Calculated properties

Formula  Symmetry  experiment  Method  Calculated smallest direct gap [eV]
La₂Ti₂O₇  C2/m  La2Ti2O7 (P21): optical gap = 4.0 eV  DFT-HSE06  5.908